Calculated properties

DFT-PBE gives a sheet of BiScSb2Se2Te4 (remark: doubtful) an E_vac − E_CBM of 4.6 eV.
SevenNet-l3i5 (machine-learned potential) gives Sb substituting for Te in Cd3TeS2 in Cm (1 in 6) a ΔE_sub of 1.2 eV.
revPBE gives the (101̄0) surface plane of IrCuAl₂ in P6₃mc, No. 186 (3.6 Å film) a work function φ of 4.1 eV.
When bulk HfO2 (phase not stated) is measured, the band gap is 5.5 eV (approximate). RPBE predicts that the (001) surface plane of anatase HfO₂ in I4₁/amd, No. 141 (13.1 Å film) has a calculated E_gap of 3.7 eV.
DFT-r2SCAN predicts that MoIrCuAl₆ in Cm, No. 8 has a DOS within ~0.4 eV of E_F of 0.424 states/eV per atom.
DFT-PBEsol gives a freestanding sheet of Si₃H a length of lattice vector a of 3.824 Å and a z_max − z_min of the atomic positions of 10.07 Å.
SevenNet-0 (machine-learned potential) predicts that MgCd2Hg2S2Te3 in Cm has a compression modulus of 36 GPa.
DFT-PBEsol predicts that the (110) surface plane of TiWTe₈ in P422, No. 89 (9.1 Å film) has a work function φ of 4.0 eV.
In experiments on GaAs (zinc-blende, F-43m), the surface energy is 0.86 J/m² ((110) face). DFT (LDA) predicts that the (110) surface of SC16 GaAs in Pa-3 (4.9 Å film) (remark: doubtful: the cells may differ in a second way, such as a distortion that only some of them made, so their differences needn't come from the stated change) has a γ_surf of 0.7 J m-2.
DFT-PBEsol gives the (112̄0) surface plane of KTlBr₂ in P3̄m1, No. 164 (9.0 Å film) an E_vac − E_CBM of 2.4 eV.
MACE-MPA-0 (machine-learned potential) gives MnFe₂Co in P4mm, No. 99 a lowest zone-centre optic mode frequency (negative when imaginary) of 167.5 cm^-1.
DFT-PBEsol gives ScInSiGeO₇ in P1, No. 1 a calculated largest energy gap near the Fermi level of 3.056 eV and a calculated E_LUMO − E_HOMO of 3.056 eV.